When the gas-phase ion-pair formation e⁻ + BCl3(thf) → BCl2(thf)⁺ + Cl⁻ + e⁻ (thf: tetrahydrofuran) is calculated with PBE0-D3(BJ)//ωB97X-D3(BJ) (remark: not checked against measurements), the thermochemical threshold energy at 0 K is 6.30 eV.

We ran CCSD(T)//ωB97X-D3(BJ) on the gas-phase dissociative electron attachment e⁻ + SiH(NMe2) → SiH⁻ + NMe2 (remark: not checked against measurements) and found that its thermochemical threshold energy at 0 K is 2.87 eV.

When the gas-phase dissociative electron attachment e⁻ + C2F3Cl → C2F3 + Cl⁻ (parent molecule: chlorotrifluoroethylene) is calculated with PBE0-D3(BJ)//ωB97X-D3(BJ) (remark: not checked against measurements), the thermochemical threshold energy at 0 K is 0.62 eV.

When the gas-phase dissociative ionization e⁻ + GaF3(NHMe2) → GaF2(NHMe2) + F⁺ + 2 e⁻ is calculated with ωB97M-V//ωB97X-D3(BJ) (remark: not checked against measurements), the thermochemical threshold energy at 0 K is 23.09 eV.

When the gas-phase dissociative ionization e⁻ + acnac → CH3CCHC(O)CH3⁺ + NMe + 2 e⁻ (parent molecule: the neutral radical of the 4-methylamino-3-penten-2-onato ligand) is calculated with PBE0-D3(BJ)//ωB97X-D3(BJ) (remark: not checked against measurements), the thermochemical threshold energy at 0 K is 11.51 eV.

When the gas-phase electron-impact dissociative ionization Si$_{2}$H$_{5}$(NiPr$_{2}$) + e⁻ → Si$_{2}$H$_{5}$⁺ + NiPr$_{2}$ + 2e⁻ (parent molecule: (diisopropylamino)disilane) is calculated with CCSD(T)//ωB97X-D3(BJ) (remark: not checked against measurements), the thermochemical threshold energy at 0 K is 11.28 eV.

When the gas-phase dissociative ionization e⁻ + GaFI2 → GaFI⁺ + I + 2 e⁻ is calculated with r²SCAN-D4//ωB97X-D3(BJ) (remark: not checked against measurements), the thermochemical threshold energy at 0 K is 11.05 eV.

We ran CCSD(T)//ωB97X-D3(BJ) on the gas-phase ion-pair formation e⁻ + COF2 → FCO⁺ + F⁻ + e⁻ (remark: not checked against measurements) and found that its thermochemical threshold energy at 0 K is 11.15 eV.

When the gas-phase dissociative electron attachment e⁻ + Ga(NHMe)3 → Ga(NHMe)2⁻ + NHMe is calculated with B2GP-PLYP-D3(BJ)//ωB97X-D3(BJ) (remark: not checked against measurements), the thermochemical threshold energy at 0 K is 2.03 eV.

When the H-loss channel forming MoHF$_{2}$⁻ in DEA to gaseous MoH$_{2}$F$_{2}$ is calculated with CCSD(T)//ωB97X-D3(BJ) (remark: not checked against measurements; a ground state's spin is unsure), the thermochemical threshold energy at 0 K is 1.16 eV.

We ran PBE0-D3(BJ)//ωB97X-D3(BJ) on the dipolar dissociation (DD) channel e⁻ + CF$_{2}$ → F⁻ + [CF]⁺ + e⁻ (gas phase) (remark: not checked against measurements) and found that its thermochemical threshold energy at 0 K is 11.41 eV.

When the gas-phase dissociative ionization e⁻ + SiH2(SH) → SiH2 + SH⁺ + 2 e⁻ is calculated with PBE0-D3(BJ)//ωB97X-D3(BJ) (remark: not checked against measurements), the thermochemical threshold energy at 0 K is 13.42 eV.

We ran ωB97M-V//ωB97X-D3(BJ) on the gas-phase dissociative ionization e⁻ + BMeI2 → BI2⁺ + CH3 + 2 e⁻ (remark: not checked against measurements) and found that its thermochemical threshold energy at 0 K is 11.22 eV.

When the gas-phase dissociative ionization e⁻ + Ta(NEt2)3 → Ta(NEt2)2 + NEt2⁺ (rearranged) + 2 e⁻ is calculated with ωB97M-V//ωB97X-D3(BJ) (remark: not checked against measurements), the thermochemical threshold energy at 0 K is 8.72 eV.

We ran PBE0-D3(BJ)//ωB97X-D3(BJ) on the gas-phase dissociative ionization e⁻ + i-C4H10 → iPr + CH3⁺ + 2 e⁻ (parent molecule: isobutane) and found that its thermochemical threshold energy at 0 K is 13.54 eV.

We ran PBE0-D3(BJ)//ωB97X-D3(BJ) on dissociative attachment (e + MgS → Mg + S⁻, gas phase) (remark: not checked against measurements) and found that its thermochemical threshold energy at 0 K is 0.02 eV.

When the gas-phase dissociative ionization e⁻ + BMe2(NCO) → BMe(NCO) + CH3⁺ + 2 e⁻ is calculated with CCSD(T)//ωB97X-D3(BJ) (remark: not checked against measurements), the thermochemical threshold energy at 0 K is 14.18 eV.

When dissociative electron attachment to gas-phase RuH(PF$_{3}$)$_{2}$ yielding H⁻ and Ru(PF$_{3}$)$_{2}$ is calculated with ωB97M-V//ωB97X-D3(BJ) (remark: not checked against measurements; a ground state's spin is unsure), the thermochemical threshold energy at 0 K is 2.02 eV.

When the gas-phase dissociative ionization e⁻ + Ni(EtCp)(OH) → Ni(EtCp)⁺ + OH + 2 e⁻ is calculated with B2GP-PLYP-D3(BJ)//ωB97X-D3(BJ) (remark: not checked against measurements; a ground state's spin is unsure), the thermochemical threshold energy at 0 K is 10.75 eV.

We ran B2GP-PLYP-D3(BJ)//ωB97X-D3(BJ) on the gas-phase ion-pair formation e⁻ + CrO2F2 → CrOF2⁺ + O⁻ + e⁻ (remark: not checked against measurements; the double hybrid and the other functionals disagree) and found that its thermochemical threshold energy at 0 K is 14.98 eV.

We ran PBE0-D3(BJ)//ωB97X-D3(BJ) on the gas-phase ion-pair formation e⁻ + MgCp(NCO) → MgCp⁺ + NCO⁻ + e⁻ (remark: not checked against measurements) and found that its thermochemical threshold energy at 0 K is 7.94 eV.

When the gas-phase dissociative ionization e⁻ + Cr(acac)3 → Cr(acac)2 + acac⁺ (rearranged) + 2 e⁻ (acac: acetylacetonato) is calculated with ωB97M-V//ωB97X-D3(BJ) (remark: not checked against measurements), the thermochemical threshold energy at 0 K is 11.54 eV.

We ran CCSD(T)//ωB97X-D3(BJ) on the dipolar dissociation (DD) channel e⁻ + PH$_{2}$F → F⁻ + [PH$_{2}$]⁺ + e⁻ (gas phase) (remark: not checked against measurements) and found that its thermochemical threshold energy at 0 K is 11.15 eV.

When the gas-phase dissociative ionization e⁻ + MoCp2(OMe) → MoCp2 + OCH3⁺ (rearranged) + 2 e⁻ is calculated with PBE0-D3(BJ)//ωB97X-D3(BJ) (remark: not checked against measurements), the thermochemical threshold energy at 0 K is 9.89 eV.